DFT results

Ta on Hf's site in HfO2 (Pca21) (net spin 1 μB at charge 0 and 2 μB at charge -1) was studied in HSE06, where its mass-weighted displacement ΔQ between charge states 0 and -1 equals 1.50 amu^½ Å and its max. atomic displacement, 0/-1 equals 0.13 angstrom.
Hydrogen at an interstitial site in diamond cubic Si (net spin 1 μB at charge 0 and 0 μB at charge -1, in a metastable form at charge 0) was studied in r2SCAN (remark: one charge is never the lowest (negative U)), where its mass-weighted displacement ΔQ between charge states 0 and -1 equals 1.30 amu^½ Å and its max. atomic displacement, 0/-1 equals 0.23 angstrom.
Within HSE06, hydrogen at an interstitial site in beta-Si₃N₄ (net spin 1 μB at charge 0 and 0 μB at charge -1, in a metastable form at charge 0) (remark: one charge is never the lowest (negative U)) is found to have a mass-weighted displacement ΔQ between charge states 0 and -1 of 1.62 amu^½ Å and a max. atomic displacement, 0/-1 of 0.29 angstrom.
Within r2SCAN, tungsten at an interstitial site in 4H-SiC (net spin 0 μB at charge +4 and 1 μB at charge +3) (remark: an unsure charge correction; one charge would lose its carrier to a band) is found to have a mass-weighted displacement ΔQ between charge states +4 and +3 of 2.33 amu^½ Å and a max. atomic displacement, +4/+3 of 0.15 angstrom.